Computed values

## gaseous Co(CO)(NO)(NCMe), name: (acetonitrile)(carbonyl)(nitrosyl)cobalt
ωB97M-V//ωB97X-D3(BJ) results
remark: spin-contaminated
Co 3d character of the orbital vacated on vertical ionization: 88 %
Co 4s character of the orbital vacated on vertical ionization: 7 %
RMS radius of the orbital vacated by vertical ionization: 1.0 Å

## partially F-substituted Si(110):H (one H per top Si atom, 9.6 H nm⁻² exchanged for F), surface unit cell of 1.25 nm²
r2SCAN+rVV10 results
mean net atomic charge (Bader) before modification, surface Si that gains 1 added F neighbours: 0.67 e
post-modification mean Bader charge of surface Si bound to 1 added F: 0.89 e
avg. Si-Si back bond length, surface before modification, intact bonds, surface Si with 1 added F: 2.346 Å
mean Si–Si back-bond length after modification, intact back bonds of surface Si bonded to 1 added F: 2.350 Å